HSE06 hybrid DFT predicts that CuZn2Ga (P4/mmm) (remark: without LO-TO splitting) has a highest phonon wavenumber at q = 0 (without LO–TO splitting) of 219 cm⁻¹.
DFT (PBEsol) gives Bi2Hf (#129) (remark: without LO-TO splitting) a highest phonon wavenumber at q = 0 (without LO–TO splitting) of 155 cm⁻¹.